DFT results

Crystal & Space group & Case & Method & Remark & Result \\
\hline
TiRh2Al8 & Immm & Co_Rh defect, 1 in 6 & DFT-r2SCAN & - & density of states within about 0.4 eV of the Fermi level 0.351 states/eV per atom \\
ScCu2Si & Cmcm & neutral Si-on-Cu antisite, 32-atom cell & DFT-HSE06 & - & density of states within about 0.4 eV of the Fermi level 0.245 states/eV per atom \\
VRuIr6 & P4/mmm & Ir_Ru^{×} defect, 32-atom cell & DFT-r2SCAN & - & density of states within about 0.4 eV of the Fermi level 0.861 states/eV per atom \\
Pt5SnSb & P4/mmm & Bi_Sb defect, 1 in 4 & HISS & - & density of states within about 0.4 eV of the Fermi level 0.293 states/eV per atom \\
Hf3Si2 & P4/mbm & Cd substituting for Hf (4-fold site), 16.7% Cd & LDA+SOC & - & density of states within about 0.4 eV of the Fermi level 0.436 states/eV per atom \\
Ag6Cu & R-3 & Ne_i^{×} defect, 28-atom cell & MGGAC & - & density of states within about 0.4 eV of the Fermi level 0.253 states/eV per atom \\
IrCo2Al4 & R-3m & Co_Ir^{×} defect, 28-atom cell & DFT-PBEsol & - & density of states within about 0.4 eV of the Fermi level 0.628 states/eV per atom \\
Sr8Sb5Te & I-4 & Ba_Sr defect (site 1 of 2), 1 in 16 & DFT (LDA) & - & density of states within about 0.4 eV of the Fermi level 0.583 states/eV per atom \\
Hf6CN & P-31c & Ti substituting for Hf, 1 in 24 & DFT-PBEsol & - & density of states within about 0.4 eV of the Fermi level 0.752 states/eV per atom \\
C15 HfFe2 & Fd-3m & Ta substituting for Hf, 25% Ta & r²SCAN+SOC & - & density of states within about 0.4 eV of the Fermi level 0.569 states/eV per atom; net spin moment of the cell 14.91 μB; largest spin moment on one atom 2.378 μB; largest orbital moment on one atom, in size 0.049 μB \\
IrSn & P-3m1 & Al substituting for Sn, 1 in 18 & DFT-r2SCAN & - & density of states within about 0.4 eV of the Fermi level 0.388 states/eV per atom \\
Pd8In2Bi & Cmmm & - & rev-vdW-DF2 & - & density of states within about 0.4 eV of the Fermi level 0.494 states/eV per atom \\
mitrofanovite Pt3Te4 & - & vanadium incorporated on the Pt sublattice (next to 3 Pt and 3 Te), 1 in 12 & r²SCAN+SOC & - & density of states within about 0.4 eV of the Fermi level 0.356 states/eV per atom \\
germanium monosulfide & Amm2 & Ga_Ge defect (4-fold site), 1 in 12 & r²SCAN+rVV10 & - & density of states within about 0.4 eV of the Fermi level 0.148 states/eV per atom \\
NaCd4As3 & R-3m & Bi substituting for Cd (4-fold site), 1 in 16 & DFT-r2SCAN & - & density of states within about 0.4 eV of the Fermi level 0.145 states/eV per atom \\
Ca5Ge3 & I4/mcm & He_i^{×} defect, 32-atom cell & DFT-PBEsol & doubtful: the average over energy may be far from the value at the Fermi level itself, and can even change the other way & density of states within about 0.4 eV of the Fermi level 0.488 states/eV per atom \\